lanthanum zinc silicide (LaZn3Si) (space group Fmm2) was studied in r2SCAN, where its computed VBM–CBM gap equals 0.00 eV.
Ti4MoNi (space group P4/mmm) was studied in r2SCAN+rVV10, where its computed VBM–CBM gap equals 0.00 eV.
A (110) slab of Ag2 As2 Si1 (space group I-42d) (9.6 Å film) was studied in sX-LDA, where its computed VBM–CBM gap equals 1.37 eV.
thallium zirconium bromide (Tl2ZrBr6) (space group R-3) was studied in DD-r2SCANH, where its computed VBM–CBM gap equals 4.29 eV.
Within r2SCAN, the Sn-Ga-Bi compound Sn6GaBi (space group P4/mmm) is found to have a computed VBM–CBM gap of 0.00 eV.
In experiments on bulk TiB (Pnma), the band gap is 0 eV (a metal, no gap). A (100) slab of titanium boride (TiB) (space group Cmcm) (8.1 Å film) was studied in HSEsol, where its computed VBM–CBM gap equals 0.00 eV.
Within HSE06, K4Na2PSb (space group Amm2) is found to have a computed VBM–CBM gap of 0.87 eV.
Within HSEsol, the Sr-In-Ga compound Sr4In2Ga (space group R-3m) is found to have a computed VBM–CBM gap of 0.00 eV.
A (100) slab of sodium gallium iodide (Na3GaI4) (space group I4/mmm) (6.4 Å film) was studied in HSE12, where its computed VBM–CBM gap equals 3.77 eV.
A (100) slab of beryllium boride (Be4B) (space group P4/nmm) (6.7 Å film) was studied in HISS, where its computed VBM–CBM gap equals 0.00 eV.
The (10-11) surface of CaZrO3 (space group R-3) (9.2 Å film) was studied in HSE06, where its computed VBM–CBM gap equals 4.97 eV.
Within LDA, the (11-20) surface of CaSn2Te3 (space group P-3m1) (4.5 Å film) is found to have a computed VBM–CBM gap of 1.69 eV.